First-principles data

tetragonal Cd2Au2ScY [P4mm], 4/4 SL by PET-OMat-S (machine-learned potential) -> volume 21.5 Å³/atom
rhombohedral Sc2CdO [R-3m] by DFT-r2SCAN -> theoretical band gap 0.00 eV
SnAsSe3, 2D sheet by BEEF-vdW -> formation energy -0.16 eV/atom
rhombohedral Ni4Ti [R-3m] by DFT-r2SCAN -> density of states within about 0.4 eV of the Fermi level 1.157 states/eV per atom, spin polarisation near the Fermi level -47.22 %, largest spin moment on one atom 0.807 μB
rhombohedral NiIrVSi3 [R3m] by DFT-PBEsol -> formation energy -0.51 eV/atom
tetragonal NiCoPdMoGe2 [P4mm], 1/1 SL by AM05 -> theoretical band gap 0.00 eV
monoclinic Pt4Ta4SiGe3 [Pm] by DFT-r2SCAN -> theoretical band gap 0.00 eV
orthorhombic V2ZrC [Cmcm] by DFT-PBEsol -> density of states within about 0.4 eV of the Fermi level 0.821 states/eV per atom
MgTiIrZn [F-43m] by DFT (LDA) -> volume 14.4 Å³/atom
CuInSeS [Pmm2], 1 + 1 superlattice by MS2 -> volume 22.7 Å³/atom
orthorhombic AgSbTe [Pnma] by LAK (remark: doubtful: it includes the strain energy of another functional's geometry) -> formation energy -0.10 eV/atom
Ga4Se4TeS [Imm2], 1 + 1 superlattice by DFT-r2SCAN -> hole mass (harmonic mean over directions) 0.499 m_e, median energy of the optical transitions 5.597 eV
tetragonal PbBa8GeP2 [P4/mmm], 1/1 SL by HSEsol -> theoretical band gap 0.00 eV
PuGa2 [P6/mmm] by r2SCAN-L -> theoretical band gap 0.00 eV
orthorhombic VHfW2S8 [Pma2], 2/2 SL by DFT (LDA) -> density of states within about 0.4 eV of the Fermi level 0.529 states/eV per atom
tetragonal Ni3NbTa [P4mm], 1/1 SL by DFT-PBEsol -> formation energy -0.26 eV/atom